First-principles data

rhombohedral Ba2ClCuO2 (R-3m) / r2SCAN+rVV10 / formation enthalpy: -2.4 eV per atom